{"formula": "(101̄0)-oriented Nb₂Mn₃Al surface", "sg": "P6₃/mmc", "case": "12.5 Å film", "xc": "PBEsol", "remark": "doubtful", "largest spin moment on one atom [μB]": 3.049}
{"formula": "ZrMnRh₂", "sg": "P4/mmm", "case": "neutral missing Mn atom (VMn), 32-atom cell", "xc": "r2SCAN", "remark": "not the ground state; doubtful: the result may have an error that comes from the set-up or the analysis", "largest spin moment on one atom [μB]": 4.184}
{"formula": "Rb₂CdPb", "sg": "Cmcm", "case": "neutral missing Pb atom (VPb), 32-atom cell", "xc": "HSE06", "largest spin moment on one atom [μB]": 0.000}
{"formula": "ZnCr₂SnO₆", "sg": "R3", "xc": "LDA", "largest spin moment on one atom [μB]": 2.752}
{"formula": "(112̄0)-oriented CsMnBiCl₆ surface", "sg": "P312", "case": "3.4 Å film", "xc": "r2SCAN+rVV10", "largest spin moment on one atom [μB]": 4.392}
{"formula": "Cu₃Nb₂O₈", "sg": "P1̄", "case": "Nb-site Lu (LuNb), 1 in 4", "xc": "r2SCAN", "remark": "not the ground state", "largest spin moment on one atom [μB]": 0.697}
{"formula": "CaMnF6", "sg": "P312", "xc": "BEEF-vdW", "largest spin moment on one atom [μB]": 2.740}
{"formula": "PbCo₂F₆", "sg": "P3̄1m", "xc": "BLYP", "largest spin moment on one atom [μB]": 2.674}